First-principles data

Within HSE06, ordered Cs2.5K0.5H2F (#12) is found to have a volume of 29.3 Å³ per atom.
Within MACE-MPA-0 (machine-learned potential), Zr3PtCu2Al3 (#189) is found to have a volume of 17.3 Å³ per atom.
Within r²SCAN+D3(BJ)+SOC, ordered Ta0.75Nb0.25Zn (#107) is found to have a volume of 16.3 Å³ per atom.
MnPt2Ni9 (P-3m1) was studied in PBEsol, where its volume equals 11.4 Å³ per atom.